DFT results

Mn4Fe3CuAs4 (P-42m) was studied in r2SCAN, where its mean atomic volume equals 14.6 Å³ per atom.
Tl2TiO3 (Pnma, #62) was studied in HSE06, where its computed band gap Eg equals 2.56 eV.
Zr3Co4Si4 (Immm, #71) was studied in r2SCAN, where its K0 equals 169 GPa.
Within r2SCAN, bridgmanite (MgSiO3) (Pnma, #62) is found to have an E_f of -2.87 eV atom⁻¹. In the lab, it shows a formation enthalpy of -1450 kJ/mol (perovskite, 298 K).
Within r2SCAN+rVV10, BaYCuTe3 (Cmcm, #63) is found to have a computed smallest direct gap of 1.09 eV.
Fe5B2As (I4/mcm) was studied in r2SCAN, where its E_f equals -0.16 eV atom⁻¹.
The (211) surface of HfZr2N4 (I-42d) was studied in r2SCAN (remark: may be polar), where its surface formation energy equals 2.13 J/m2.
Within r2SCANh, La8Ta7SiO31F (P1) is found to have a magnetization M of 0.00 Bohr magnetons per atom.
A (01-11)-oriented surface of hexagonal La2O2S was studied in band alignment in G0W0 (on r2SCAN's bands), where its G0W0 ionization potential of the most stable surface equals 6.22 eV and its EA (G0W0, most stable surface) equals 1.53 eV.
Within r2SCAN+rVV10, the (11-2) surface of GdCuHg6Zn8Se8S8 (Cm) is found to have a surface formation energy of 0.56 J/m2.
ordered Ga1.5Al0.5O3 (P-1, #2) was studied in r2SCAN, where its crystallographic density Dx equals 5.42 g/cm³, its decomposition energy (negative if stable) equals 3 meV atom⁻¹ and its cohesion energy equals 5.30 eV atom⁻¹.
CoBe4Si (F-43m, #216) was studied in PBEsol, where its mean atomic volume equals 8.3 Å³ per atom.
RbY3Zr2O9 (P21/m, #11) was studied in PBEsol, where its crystallographic density Dx equals 5.37 g/cm³ and its decomposition energy (negative if stable) equals 55 meV atom⁻¹.
Within r2SCAN, MnNi3Sn2 (P-3m1, #164) is found to have a magnetization M of 0.00 Bohr magnetons per atom.
Within r2SCAN, MnNi2 (C2/m, #12) is found to have an E_f of -0.20 eV atom⁻¹.
CaY2Co2Si3O12 (I41/acd) was studied in r2SCAN+U, where its crystallographic density Dx equals 4.59 g/cm³ and its decomposition energy (negative if stable) equals -11 meV atom⁻¹.